Calculated properties

HSE06 on r2SCAN geometries gives an O atom (bonded to 1 In and 2 Zn; 3.13 Å from the defect) at interstitial H (charge +1; as a hydroxyl; nearest metals In at 2.5 Å, Zn at 2.7 Å, In at 2.8 Å, Ga at 2.9 Å and In at 3.1 Å) in In-Ga-Zn oxide (amorphous, 2:1:2 metal atomic ratio) (remark: such values missed their lab check; a learned potential made the glass) a ¹⁷O QCC (C_Q) of 4.41 MHz.
B3LYP-D4/C-PCM gives the second transition state in the aqueous cleavage of the Si-Sn bond of Si(OH)3-SnH3 (a cluster model of SiGeSn) by water (3 further explicit waters, in pure water, associative path; at this point: Si-Sn breaks) a length of the Si–Sn bond to the leaving group of 3.131 Å and an absolute value of the imaginary frequency of 110 cm-1.